Computed values

Q: What does PBEsol, quasi-harmonic to first order give for Ti$_3$V$_2$Si$_3$ in #193?
A: The c-axis coefficient of thermal expansion α$_c$ at room temperature calculated with PBEsol is 10.2 10⁻⁶/K.